Computed values

Task: estimate the RPBE//r²SCAN+rVV10 result for the reaction O-SnBr3* + NH3 → O-SnBr2(NH2)* + HBr (co-reactant's ligand exchange; following O-H* + SnBr4 → O-SnBr3* + HBr; the grafted Sn is bonded to one O of the surface) on SiO₂(101) (α-cristobalite, 4.9 single silanols/nm²) (simulation cell of area 1.63 nm²) (remark: not checked against measurements).
Answer: ΔE_ads of the pre-reaction complex (negative when bound) -0.62 eV, E_rxn (non-interacting reactants to non-interacting products) 0.74 eV, reaction energy ΔE at the best site sampled, with reactants and products at infinite separation 0.69 eV, energy of the adsorbed products relative to the separated reactants, prior to desorption 0.69 eV and desorption energy of the gas-phase product 0.06 eV